Computed values

the aqueous cleavage of the Ga-O bond of Ga(OH)2(H2O)-OZn(OH)(H2O)2 (a cluster model of an oxide of In, Ga, Zn or Sn, such as IGZO or ITO) by HF2⁻, 3 further explicit waters, etchant at 1 mol/L, a path on which the metal first binds the new group | LC-ωPBE-D3(BJ)/SMD//B3LYP-D4 (remark: this method missed its lab check; includes the metal's uptake of water; the metal may hold too few waters; forms with a further bridge, which can be much lower, were left out) | ΔG of the product complex vs. separated reactants (25 °C) -3.7 kJ mol⁻¹
HF2⁻ attack on a TaO(OH)2-OTaO(OH)2 cluster representing Ta2O5 with Ta–O bond rupture in aqueous medium, 1 more explicit water molecule(s), etchant 1 M, mechanism in which the metal first takes up the new group | LC-ωPBE-D3(BJ)/SMD//B3LYP-D4 (remark: this method missed its lab check; includes the metal's uptake of water; the metal may hold too few waters; with so few waters the separated reactants lie too high, so the etchant seems too reactive; forms with a further bridge, which can be much lower, were left out) | ΔG of the product complex vs. separated reactants (25 °C) -78.1 kJ mol⁻¹
attack by H2O2, with retention of its O–O bond, that ruptures the Y–O bond of an YF2(H2O)-OY(OH)2(H2O) cluster representing Y2O3 in aqueous medium, 3 additional explicit H₂O, etchant at 1 mol L⁻¹, path starting with binding of the new group at the metal center | ωB97M-V/SMD//B3LYP-D4 (remark: this method missed its lab check; includes the metal's uptake of water; the metal may hold too few waters; forms with a further bridge, which can be much lower, were left out) | ΔG of the product complex vs. separated reactants (25 °C) -77.9 kJ mol⁻¹
cleavage of the Ta–O bond by H3PO4 in water for the TaO(OH)2-OTaO(OH)2 cluster model of Ta2O5, no additional explicit waters, 1 M etchant, path with the incoming group binding the metal first | r2SCAN-D4/SMD//B3LYP-D4 (remark: this method missed its lab check; includes the metal's uptake of water; the metal may hold too few waters; forms with a further bridge, which can be much lower, were left out) | ΔG of the product complex vs. separated reactants (25 °C) -29.3 kJ mol⁻¹
NH3-mediated Si–Ge bond hydrolysis in Si(GeH3)3–GeH3 (SiGe cluster model) in water, 3 additional explicit water molecules, 1 M etchant, associative mechanism | LC-ωPBE-D3(BJ)/SMD//B3LYP-D4 (remark: this method missed its lab check) | ΔG of the product complex vs. separated reactants (25 °C) -9.6 kJ mol⁻¹
H3O⁺-assisted hydrolysis of Ge(OH)3–OGe(OH)3 (a cluster mimicking GeO2) at the Ge–O bond in water, 4 additional explicit water molecules, 1 M etchant, associative mechanism | ωB97M-V/C-PCM//B3LYP-D4 (remark: this method missed its lab check; probably too high, as the hydronium must stay beside the bond) | ΔG of the product complex vs. separated reactants (25 °C) 47.5 kJ mol⁻¹
cleavage of the Si–Ge bond by HF in water for the Si(OH)3-Ge(GeH3)3 cluster model of SiGe, 3 additional explicit water molecules, 1 M etchant, associative mechanism | LC-ωPBE-D3(BJ)/SMD//B3LYP-D4 (remark: this method missed its lab check) | ΔG of the product complex vs. separated reactants (25 °C) -80.8 kJ mol⁻¹
aqueous oxidation of the Si-P bond of Si(OH)3-PH2 (a cluster model of phosphorus-doped silicon) by HO2⁻, 3 extra explicit H2O, [etchant] = 1 M, multistep oxidation pathway | r2SCAN-D4/SMD//B3LYP-D4 (remark: this method missed its lab check) | ΔG of the product complex vs. separated reactants (25 °C) -423.4 kJ mol⁻¹
Al-As bond oxidation in an aqueous medium with H2O2 as the oxidizing agent (AlAs represented by an Al(OH)2(H2O)-AsH2 cluster), 3 extra explicit H2O, [etchant] = 1 M, multistep oxidation pathway | ωB97M-V/SMD//B3LYP-D4 (remark: this method missed its lab check; includes the metal's uptake of water; the metal may hold too few waters) | ΔG of the product complex vs. separated reactants (25 °C) -396.7 kJ mol⁻¹
cleavage of the Ti–O bond by H3PO4 in water for the Ti(OH)3-OTi(OH)3 cluster model of TiO2, no additional explicit waters, 1 M etchant, path with the incoming group binding the metal first | ωB97M-V/SMD//B3LYP-D4 (remark: this method missed its lab check; includes the metal's uptake of water; the metal may hold too few waters; forms with a further bridge, which can be much lower, were left out) | ΔG of the product complex vs. separated reactants (25 °C) -3.7 kJ mol⁻¹
cleavage of the Zr–O bond by H3PO4 in water for the Zr(OH)3-OZr(OH)3 cluster model of ZrO2, 3 additional explicit H₂O, etchant at 1 mol L⁻¹, path starting with binding of the new group at the metal center | ωB97M-V/C-PCM//B3LYP-D4 (remark: this method missed its lab check; includes the metal's uptake of water; the metal may hold too few waters; forms with a further bridge, which can be much lower, were left out) | ΔG of the product complex vs. separated reactants (25 °C) -148.3 kJ mol⁻¹
the aqueous cleavage of the Al-O bond of AlCl2(H2O)-OAl(OH)2(H2O) (a cluster model of Al2O3) by HF2⁻, 3 further explicit waters, etchant at 1 mol/L, a path on which the metal first binds the new group | ωB97M-V/C-PCM//B3LYP-D4 (remark: this method missed its lab check; includes the metal's uptake of water; the metal may hold too few waters; forms with a further bridge, which can be much lower, were left out) | ΔG of the product complex vs. separated reactants (25 °C) -101.3 kJ mol⁻¹
the aqueous cleavage of the Sn-O bond of Sn(OH)3-OSn(OH)3 (a cluster model of SnO2) by HF2⁻ with NH4⁺, 3 further explicit waters, etchant at 1 mol/L, its parts already together, a path on which the metal first binds the new group | r2SCAN-D4/SMD//B3LYP-D4 (remark: this method missed its lab check; includes the metal's uptake of water; the metal may hold too few waters; forms with a further bridge, which can be much lower, were left out) | ΔG of the product complex vs. separated reactants (25 °C) -138.9 kJ mol⁻¹
the aqueous cleavage of the Si-O bond of Si(OH)3-OB(OH)2 (a cluster model of borosilicate glass) by HF with HCl, 3 further explicit waters, etchant at 1 mol/L, its parts already together, associative path | r2SCAN-D4/SMD//B3LYP-D4 (remark: this method missed its lab check) | ΔG of the product complex vs. separated reactants (25 °C) -4.8 kJ mol⁻¹
the aqueous cleavage of the Hf-O bond of Hf(OSiH3)2(OH)-OSiH3 (a cluster model of a silicate of Hf) by HCl, 3 further explicit waters, etchant at 1 mol/L, its parts already together, a path on which the metal first binds the new group | ωB97M-V/C-PCM//B3LYP-D4 (remark: this method missed its lab check; includes the metal's uptake of water; the metal may hold too few waters; forms with a further bridge, which can be much lower, were left out) | ΔG of the product complex vs. separated reactants (25 °C) -79.2 kJ mol⁻¹
cleavage of the Ga–As bond by H3PO4 in water for the Ga(OH)2(H2O)-AsH2 cluster model of GaAs, 4 additional explicit H₂O, etchant at 1 mol L⁻¹, path starting with binding of the new group at the metal center | ωB97M-V/SMD//B3LYP-D4 (remark: this method missed its lab check; includes the metal's uptake of water; the metal may hold too few waters) | ΔG of the product complex vs. separated reactants (25 °C) -24.7 kJ mol⁻¹
the aqueous cleavage of the Si-C bond of Si(OH)F2-CH2SiH3 (a cluster model of SiC or SiCO) by two HF, 3 further explicit waters, etchant at 1 mol/L, its parts already together, associative path | r2SCAN-D4/SMD//B3LYP-D4 (remark: this method missed its lab check) | ΔG of the product complex vs. separated reactants (25 °C) -92.9 kJ mol⁻¹
the aqueous cleavage of the Si-Si bond of SiHF-Si on an edge of a ten-atom cage cut from silicon and capped with H, as on a (100) face (a cluster model of silicon) by water (helped by H3PO4), 3 further explicit waters, etchant at 1 mol/L, associative path | LC-ωPBE-D3(BJ)/SMD//B3LYP-D4 (remark: this method missed its lab check) | ΔG of the product complex vs. separated reactants (25 °C) -42.7 kJ mol⁻¹
aqueous cleavage of the Si-Si bond of SiF3-SiH2CH3 (a cluster model of carbon-doped silicon) by water, associative mechanism, in pure water, 3 extra water molecules treated explicitly | ωB97M-V/C-PCM//B3LYP-D4 (remark: this method missed its lab check; a structure keeps a stray imaginary mode) | ΔG of the product complex vs. separated reactants (25 °C) -83.7 kJ mol⁻¹
cleavage of the Si–O bond by H3PO4 in water for the Si(OH)2F-OSi(OH)3 cluster model of SiO2, 6 additional explicit water molecules, 1 M etchant, associative mechanism | ωB97M-V/SMD//B3LYP-D4 (remark: this method missed its lab check) | ΔG of the product complex vs. separated reactants (25 °C) 16.4 kJ mol⁻¹
Si–Si bond-breaking reaction of F⁻ with Si(OH)3-Si(GeH3)3, a cluster model for SiGe, in water, 3 additional explicit water molecules, 1 M etchant, associative mechanism | PBE0-D3(BJ)/SMD//B3LYP-D4 (remark: this method missed its lab check) | ΔG of the product complex vs. separated reactants (25 °C) -54.0 kJ mol⁻¹
the aqueous cleavage of the Sn-O bond of SnF3-OSn(OH)3 (a cluster model of SnO2) by HF with H3O⁺, 3 further explicit waters, etchant at 1 mol/L, its parts already together, a path on which the metal first binds the new group | r2SCAN-D4/SMD//B3LYP-D4 (remark: this method missed its lab check; a structure keeps a stray imaginary mode; includes the metal's uptake of water; the metal may hold too few waters; forms with a further bridge, which can be much lower, were left out) | ΔG of the product complex vs. separated reactants (25 °C) -182.7 kJ mol⁻¹
aqueous wet-etch step in which two HF together break the Ga-O bond of the Ga2O3 model Ga(OH)2(H2O)-OGa(OH)2(H2O), with 3 extra waters treated explicitly, 1 mol L⁻¹ preassembled etchant, metal first coordinates the incoming group | ωB97M-V/C-PCM//B3LYP-D4 (remark: this method missed its lab check; includes the metal's uptake of water; the metal may hold too few waters; forms with a further bridge, which can be much lower, were left out) | ΔG of the product complex vs. separated reactants (25 °C) -59.8 kJ mol⁻¹
aqueous cleavage of the Al-O bond of Al(OH)2(H2O)-OSi(OH)3 (a cluster model of a silicate of Al) by oxalic acid, 3 additional explicit H₂O, etchant at 1 mol L⁻¹, path starting with binding of the new group at the metal center | LC-ωPBE-D3(BJ)/SMD//B3LYP-D4 (remark: this method missed its lab check; includes the metal's uptake of water; the metal may hold too few waters; forms with a further bridge, which can be much lower, were left out) | ΔG of the product complex vs. separated reactants (25 °C) -66.3 kJ mol⁻¹
aqueous cleavage of the Sn-O bond of Sn(OH)3-OSn(OH)2CH3 (a cluster model of a tin-oxo resist) by water, +3 explicit H2O, pure H2O, hydrolysis | LC-ωPBE-D3(BJ)/SMD//B3LYP-D4 (remark: this method missed its lab check; includes the metal's uptake of water; the metal may hold too few waters; forms with a further bridge, which can be much lower, were left out) | ΔG of the product complex vs. separated reactants (25 °C) -38.3 kJ mol⁻¹
HF2⁻ attack on a ScF2(H2O)-NHSc(OH)2(H2O) cluster representing ScN with Sc–N bond rupture in aqueous medium, 3 additional explicit H₂O, etchant at 1 mol L⁻¹, path starting with binding of the new group at the metal center | r2SCAN-D4/SMD//B3LYP-D4 (remark: this method missed its lab check; includes the metal's uptake of water; the metal may hold too few waters; forms with a further bridge, which can be much lower, were left out) | ΔG of the product complex vs. separated reactants (25 °C) -206.8 kJ mol⁻¹
F⁻-mediated splitting of TiF3-OTi(OH)3 (TiO2 model cluster) at its Ti–O bond under aqueous conditions, 3 additional explicit H₂O, etchant at 1 mol L⁻¹, path starting with binding of the new group at the metal center | LC-ωPBE-D3(BJ)/SMD//B3LYP-D4 (remark: this method missed its lab check; includes the metal's uptake of water; the metal may hold too few waters; forms with a further bridge, which can be much lower, were left out) | ΔG of the product complex vs. separated reactants (25 °C) -28.3 kJ mol⁻¹
the aqueous cleavage of the Si-O bond of Si(CH=CH2)(OH)2-OSiH3 (a cluster model of a low-k film or a silane's monolayer) by water (helped by H3PO4), 3 further explicit waters, etchant at 1 mol/L, associative path | LC-ωPBE-D3(BJ)/SMD//B3LYP-D4 (remark: this method missed its lab check) | ΔG of the product complex vs. separated reactants (25 °C) 34.2 kJ mol⁻¹
water attack on cluster-modeled SiO2 (SiF3-OSi(OH)3) with Si-O bond rupture in aqueous solution, no added explicit water, 1 mol L⁻¹ etchant, associative reaction path | r2SCAN-D4/SMD//B3LYP-D4 (remark: this method missed its lab check) | ΔG of the product complex vs. separated reactants (25 °C) 16.9 kJ mol⁻¹
aqueous cleavage of the In-O bond of In(OH)2(H2O)-OSn(OH)3 (a cluster model of an oxide of In, Ga, Zn or Sn, such as IGZO or ITO) by acid hydrolysis with H3O⁺, extra explicit H2O: 3, etchant: 1 mol/L, reaction type: hydrolysis | r2SCAN-D4/SMD//B3LYP-D4 (remark: this method missed its lab check; includes the metal's uptake of water; the metal may hold too few waters; forms with a further bridge, which can be much lower, were left out) | ΔG of the product complex vs. separated reactants (25 °C) -102.1 kJ mol⁻¹
HF2⁻/NH4⁺-driven aqueous cleavage of the Si-N bond in the SiO_xN_y model cluster Si(OSiH3)3-NHSiH3, 3 more waters included explicitly, 1 mol dm⁻³ etchant with its components already associated, proceeds associatively | ωB97M-V/C-PCM//B3LYP-D4 (remark: this method missed its lab check) | ΔG of the product complex vs. separated reactants (25 °C) -24.6 kJ mol⁻¹
the aqueous cleavage of the Zr-O bond of Zr(OH)3-OZr(OH)3 (a cluster model of ZrO2) by F⁻, 2 further explicit waters, etchant at 1 mol/L, a path on which the metal first binds the new group | ωB97M-V/C-PCM//B3LYP-D4 (remark: this method missed its lab check; includes the metal's uptake of water; the metal may hold too few waters; forms with a further bridge, which can be much lower, were left out) | ΔG of the product complex vs. separated reactants (25 °C) -85.0 kJ mol⁻¹